Q: What does HSE06 ΔSCF on r²SCAN+rVV10 geometries give for a surface O atom (bonded to H and Si, and to Ta of the adsorbate; level with the adsorbate-free surface's top heavy atom) beside the adsorbed product of the step O-TaCl4* + AlMe3 → O-TaMeCl3* + AlMe2Cl (earlier: TaCl5 binds at O-H and loses Cl as HCl) on α-cristobalite SiO₂(101) surface with 4.9 single silanol groups per nm² (θ = 0.61 nm⁻²) (remark: its lab check passed, but had no case like this; the product may have lower forms)?
A: The O 1s BE (vs. E_vac of the adsorbate-free surface, one-point calibration to experiment) is 539.14 eV and the XPS chemical shift of O 1s from the substrate component is 1.19 eV.